Al₂NiRu (space group P4/mmm)
functional: r2SCAN
G: 128 GPa
E: 317 GPa
lateral contraction ratio ν: 0.24
mass density: 7.10 g/cm^3
K: 202 GPa
universal anisotropy index A^U: 0.06